First-principles data

When AlGaNb₂O₈ in Cm, no. 8 is calculated with HSE06+BSE, the binding energy of the lowest Q = 0 exciton is 1.235 eV, the lowest optically allowed excitonic transition energy is 4.348 eV and the n at 589 nm including e–h interaction is 2.065.
When pyrochlore-type La₂Zr₂O₇ is calculated with HSE06+BSE (remark: doubtful), the binding energy of the lowest Q = 0 exciton is 0.452 eV and the n at 589 nm including e–h interaction is 2.147.
We ran HSE06+BSE on K₃TeO₃F₃ in R3, no. 146 (biaxially strained by -1.5% in the (0001) plane) and found that its binding energy of the lowest Q = 0 exciton is 2.612 eV and its lowest optically allowed excitonic transition energy is 3.134 eV.
When Kr in Fm-3m (at 4 GPa) is calculated with HSE06+BSE, the binding energy of the lowest Q = 0 exciton is 0.970 eV, the lowest optically allowed excitonic transition energy is 8.052 eV and the n at 589 nm including e–h interaction is 1.687. Measurements on Kr (solid, Fm-3m) at ambient pressure find an exciton binding energy of 1.5 eV (Frenkel exciton ground state) and a refractive index of 1.346 (at 546.1 nm, solid at the triple point).
We ran HSE06+BSE on C₃H₅AuClN in P2₁/m, no. 11 and found that its binding energy of the lowest Q = 0 exciton is 1.755 eV, its lowest optically allowed excitonic transition energy is 3.268 eV and its n at 589 nm including e–h interaction is 1.886.
When C₈H₈OS₂ in P1̄, no. 2 (biaxially strained by +1.5% in the (001) plane) is calculated with G0W0+BSE, the binding energy of the lowest Q = 0 exciton is 1.194 eV, the lowest optically allowed excitonic transition energy is 2.924 eV and the n at 589 nm including e–h interaction is 1.930.
We ran HSE06+BSE on C₃H₅N₉ in P1̄, no. 2 (pressure: 3 GPa) and found that its binding energy of the lowest Q = 0 exciton is 1.034 eV and its n at 589 nm including e–h interaction is 1.860.
We ran G0W0+BSE on CaBi₂TiO₆ in R3, no. 146 and found that its binding energy of the lowest Q = 0 exciton is 0.512 eV, its lowest optically allowed excitonic transition energy is 3.868 eV, its strong-absorption edge at α = 10 × 10⁴ cm⁻¹ is 3.723 eV, its reflectance at 589 nm is 20.03 % and its refractive index at 589 nm is 2.620.
We ran HSE06+BSE on Mg₂ZrPbO₆ in R3, no. 146 (biaxially strained by +1% in the (0001) plane) and found that its binding energy of the lowest Q = 0 exciton is 0.643 eV, its lowest optically allowed excitonic transition energy is 3.355 eV and its n at 589 nm including e–h interaction is 2.225.
When CaLa₂ZrO₆ in R3, no. 146 is calculated with HSE06+BSE (remark: doubtful), the binding energy of the lowest Q = 0 exciton is 0.923 eV, the lowest optically allowed excitonic transition energy is 5.290 eV and the n at 589 nm including e–h interaction is 2.108.
We ran HSE06+BSE on MgV₂O₅ in Cmcm, no. 63 and found that its binding energy of the lowest Q = 0 exciton is 2.608 eV and its lowest optically allowed excitonic transition energy is 2.862 eV.
We ran HSE06+BSE on LaFCl2 in R3m (+1.5% uniaxial strain along [1-100], other dimensions held) (remark: doubtful) and found that its binding energy of the lowest Q = 0 exciton is 1.425 eV, its lowest optically allowed excitonic transition energy is 4.698 eV and its n at 589 nm including e–h interaction is 1.867.
When SiGe₅O₁₂ in Cm, no. 8 is calculated with G0W0+BSE, the binding energy of the lowest Q = 0 exciton is 0.900 eV and the n at 589 nm including e–h interaction is 1.635.
When β-Li₃TaO₄ is calculated with HSE06+BSE, the binding energy of the lowest Q = 0 exciton is 1.250 eV, the lowest optically allowed excitonic transition energy is 5.055 eV and the n at 589 nm including e–h interaction is 2.014.
We ran G0W0+BSE on beta-Li₃PO₄ (uniaxially strained by -1% along [100]) and found that its binding energy of the lowest Q = 0 exciton is 1.341 eV and its n at 589 nm including e–h interaction is 1.606. As measured, unstrained Li3PO4 (lithiophosphate, Pmn21) has a refractive index of 1.557 (at 589 nm, middle principal value).
We ran HSE06+BSE on thortveitite-type Sc₂Ge₂O₇ in C2/m, no. 12 (pressure: 6 GPa) and found that its binding energy of the lowest Q = 0 exciton is 0.961 eV, its lowest optically allowed excitonic transition energy is 5.705 eV, its strong-absorption edge at α = 10 × 10⁴ cm⁻¹ is 5.755 eV, its reflectance at 589 nm is 11.06 % and its refractive index at 589 nm is 1.996. Measurements on Sc2Ge2O7 (C2/m) at ambient pressure find a refractive index of 1.847.
When fcc Ar in Fm-3m (at 3 GPa) is calculated with HSE06+BSE, the binding energy of the lowest Q = 0 exciton is 1.650 eV, the lowest optically allowed excitonic transition energy is 9.096 eV and the n at 589 nm including e–h interaction is 1.535. Experiment gives Ar (solid, Fm-3m) at ambient pressure an exciton binding energy of 2.08 eV (20 K, n = 1 exciton, including central cell correction, vacuum ultraviolet reflectance) and a refractive index of 1.29 (20 K).
We ran G0W0+BSE on TiGeO₄ in I4̄, no. 82 (lattice fixed to that of SiGeO₄) and found that its binding energy of the lowest Q = 0 exciton is 1.842 eV, its lowest optically allowed excitonic transition energy is 6.183 eV, its strong-absorption edge at α = 10 × 10⁴ cm⁻¹ is 6.339 eV, its reflectance at 589 nm is 7.593 % and its refractive index at 589 nm is 1.761.
We ran HSE06+BSE on r-BN in R3m, no. 160 and found that its binding energy of the lowest Q = 0 exciton is 0.858 eV, its lowest optically allowed excitonic transition energy is 5.188 eV and its n at 589 nm including e–h interaction is 2.197. Experiment gives BN (hBN, P63/mmc) an exciton binding energy of 149 meV, or 0.149 eV (single crystal, optical absorption and cathodoluminescence). Experiment gives BN (zincblende, F-43m) a refractive index of 2.117 (nominally at 540-590 nm).
We ran HSE06+BSE on CdSiF₆ in R3̄, no. 148 and found that its binding energy of the lowest Q = 0 exciton is 1.847 eV, its lowest optically allowed excitonic transition energy is 6.354 eV and its n at 589 nm including e–h interaction is 1.467.
When Cs₂SiH₆ in Fm3̄m, no. 225 (uniaxially strained by +2% along [001]) is calculated with HSE06+BSE, the binding energy of the lowest Q = 0 exciton is 0.777 eV and the n at 589 nm including e–h interaction is 1.944.
When CaF2 in Fm-3m (+3% biaxial strain in the (110) plane, other dimensions held) is calculated with HSE06+BSE, the binding energy of the lowest Q = 0 exciton is 1.360 eV, the lowest optically allowed excitonic transition energy is 7.811 eV and the n at 589 nm including e–h interaction is 1.561. Experimentally, unstrained CaF2 (Fm-3m) has an exciton binding energy of 1 eV (single crystal, from exciton peak to conduction band bottom, spectra accuracy about 0.6 eV, X-ray emission/quantum yield spectra) and a refractive index of 1.43 (mean index).
We ran HSE06+BSE on scheelite-type BaWO₄ (+6.75% shear, axes [001] and [110]) and found that its binding energy of the lowest Q = 0 exciton is 2.058 eV, its lowest optically allowed excitonic transition energy is 4.644 eV and its n at 589 nm including e–h interaction is 1.921. Experiment gives unstrained BaWO4 (tetragonal, I41/a) a refractive index of 1.84 (at 1064 nm).
We ran HSE06+BSE on SeO₂ in Pmc2₁, no. 26 and found that its binding energy of the lowest Q = 0 exciton is 1.275 eV, its lowest optically allowed excitonic transition energy is 4.240 eV, its strong-absorption edge at α = 10 × 10⁴ cm⁻¹ is 4.069 eV, its reflectance at 589 nm is 13.11 % and its refractive index at 589 nm is 2.135. Measurements on SeO2 (P42/mbc) find a refractive index of 1.76 (at 589 nm).